Crystal, Symmetry, Theory, Hill shear modulus [GPa], VRH Young's modulus [GPa], Elastic stiffness coefficient c11 [GPa], Elastic stiffness coefficient c12 [GPa], Elastic stiffness coefficient c13 [GPa], Elastic stiffness coefficient c33 [GPa]
YNi2In, No. 194, MACE-MPA-0 (machine-learned potential), 34.95, 90.74, 137.3, 75.72, 45.08, 93.47